DFT results

amorphous In-Ga oxide (In:Ga = 2:1), In atom (bonded to 6 O; 3.56 Å from the defect) at an O vacancy (charge 0; the missing O was bonded to 2 In and 1 Ga; nearest metals In at 1.6 Å, Ga at 1.7 Å, In at 2.6 Å, In at 3.3 Å and In at 3.6 Å); HSE06 on r2SCAN geometries (remark: such values missed their lab check, which had only other elements; a learned potential made the glass); ¹¹⁵In C_Q 58 MHz